Simulation summary

1. amorphous phase of InGaZnO4 (270 K/ps quench), O atom (bonded to 2 In, 1 Ga and 1 Zn; 3.61 Å from the defect) at interstitial H (charge -1; as a hydroxyl; nearest metals Ga at 2.4 Å, In at 2.5 Å, Zn at 2.6 Å, In at 2.7 Å and Zn at 2.7 Å): HSE06 on r2SCAN geometries (remark: such values missed their lab check; a learned potential made the glass; it may ionize in a larger cell; metals trap two of the electrons, and in HSE06 such forms are almost never as stable as charge +1; includes a lasting rearrangement of the glass) ¹⁷O quadrupolar coupling constant C_Q -1.37 MHz